Task: estimate the DFT (r2SCAN) result for the full-Heusler FeCo2Ge(1 1 0) surface (top layer FeCo2Ge, then FeCo2Ge).
Answer: WF 4.7 eV

Task: estimate the r2SCAN with HSE06 band edges result for F vacancy in Li2B6O9F2 (Cc) (site 4a at 0.27 0.36 0.15, in the growth that favours it most) (remark: further charges may be stable).
Answer: E_f(q = +1, EF = E_VBM) -3.57 eV, E_f(q = 0, EF = E_VBM) 2.32 eV and E_f(q = -1, EF = E_VBM) 9.46 eV

Q: What does r2SCAN with HSE06 band edges give for a substitutional Dy impurity at the Sr site in Ruddlesden-Popper HfSr2O4 (I4/mmm, #139) (in the growth environment that most promotes this defect) (remark: The perfect crystal gains by a distortion that a defect or a carrier set off in another calculation, so it is probably unstable at 0 K, and these numbers are for the undistorted form)?
A: The midgap formation energy is -0.69 eV.

Task: estimate the r2SCAN with HSE06 band edges result for a substitutional Re impurity at the Mo site in majindeite (Mo3Mg2O8) (remark: further charges may be stable).
Answer: FWHM at 300 K of the luminescence from hole capture by a centre of charge 0 0.47 eV

Q: What does DFT (r2SCAN) give for the Ni2In-type GaPtMn(0001) surface (top layer PtGa, then Mn)?
A: The WF is 4.8 eV.

Q: What does hybrid DFT (HSE06) give for a substitutional C impurity at the Al site neighboring a substitutional Mg impurity at the Al site in alpha-Al2O3 (remark: C_Al–Mg_Al(-5) has rearranged away from the named sites; the host may rearrange around C_Al–Mg_Al(-5); some electrons of C_Al–Mg_Al(-5) may be the host's own; C_Al–Mg_Al(-5) may not be converged; the host may rearrange around C_Al(-3))?
A: The association energy (positive if bound) for C_{Al}³⁻ + Mg_{Al}¹⁻ + e⁻ → (C_{Al}–Mg_{Al})⁵⁻ is -0.45 eV.

Task: estimate the PBE0 result for Y on Ca's site next to a vacancy of Ca in CaF2 (Fm-3m).
Answer: association energy (positive if bound) for Y_{Ca}¹⁺ + V_{Ca}¹⁻ → (Y_{Ca}–V_{Ca})⁰ 0.74 eV and association energy (positive if bound) for Y_{Ca}¹⁺ + V_{Ca}²⁻ → (Y_{Ca}–V_{Ca})¹⁻ 1.05 eV

Q: What does r2SCAN with HSE06 band edges give for Al on Si's site in Sr3Ta6Si4O26 (P-62m) (remark: further charges may be stable)?
A: The FWHM at 300 K of the luminescence from electron capture by a centre of charge 0 is 0.80 eV.

Task: estimate the hybrid DFT (HSE06) result for a native Sr interstitial in monoclinic ScSr3P3 (P2_1/c, #14) (remark: further charges may be stable).
Answer: trap level Et − Ev (2+/1+) 1.82 eV and trap depth Ec − Et (2+/1+) 0.53 eV

Task: estimate the DFT (r2SCAN) result for the monoclinic HgAgPS4(1 0 -1) surface (Pc, #7) (top layer half a layer of S, then 2 S, from the bulk band edges).
Answer: ionization potential (IP) 6.0 eV

Task: estimate the DFT (r2SCAN) result for the triclinic W2CuDyO8(0 0 1) surface (P-1, #2) (top layer half a layer of Cu, then O).
Answer: surface energy per unit area 0.6 J/m^2

Task: estimate the r2SCAN+U result for Ruddlesden-Popper Mn2Sr3O7.
Answer: first-neighbor distance r(Mn–O) 1.90 angstrom and first-neighbor distance r(Sr–O) 2.51 angstrom

Task: estimate the DFT (r2SCAN) result for the trigonal AlGaAg2O4(11-20) surface (P-3m1, #164) (top layer AlGaAg2O4, then AlGaAg2O4, from the bulk band edges).
Answer: electron affinity (EA) 4.0 eV

Task: estimate the DFT (r2SCAN) result for the tetragonal Ti3P(0 0 1) surface (P4_2/n, #86) (top layer Ti, then Ti and TiP).
Answer: direction-averaged surface stress (tensile positive) 1.1 N/m

Q: What does DFT (r2SCAN) give for a statistically disordered mixed crystal of Pt0.25Pd0.75S (P4_2/m, #84)?
A: The volume per atom is 17 Å^3/atom.

Q: What does DFT (r2SCAN) give for a statistically disordered mixed crystal of CuW0.25Mo0.75O4 (P-1, #2)?
A: The volume per atom is 11 Å^3/atom.